Computed values

| Compound | Symmetry | System | Theory | Result |
|---|---|---|---|---|
| Co1 Ir1 Ru1 | P3m1 | - | PET-OMat-S (machine-learned potential) | GH 141.5 GPa; Hill-averaged Young's modulus 355.7 GPa; elastic constant C11 466.9 GPa; elastic constant C12 143.5 GPa; elastic constant C13 130.3 GPa; elastic constant C33 453.6 GPa |
| spinel ZnGa2O4 | Fd-3m | +1.5% biaxial strain in the (001) plane | DFT-PBEsol | mean atomic volume 11 Å3/atom |
| Ag1 Cl4 K2 Rb1 | P2/m | - | DFT-HSE06 | E_f -1.7 eV atom⁻¹ |
| CuAgCdSiSe2Te2 | Aem2 | - | DFT-HSE06 | mean atomic volume 27 Å3/atom |
| MoCoCu2 | P4/mmm | - | EAM (force field) | lowest optical-branch frequency at the BZ center (negative for an imaginary mode) 138.6 cm⁻¹ |
| Ca2Ir3Si | R-3m | - | rMS-RPBEl | mean atomic volume 17 Å3/atom |
| Co2 Fe1 Ni2 | R3m | +1.5% biaxial strain in the (0001) plane | MEAM (force field) | mean atomic volume 11 Å3/atom |
| B2 Ge1 Mg1 O6 | R-3 | - | G0W0+BSE | binding energy E_bind of the lowest momentum-direct exciton 0.875 eV; energy of the lowest optically active exciton 6.962 eV; n(589 nm) with excitonic effects 1.796 |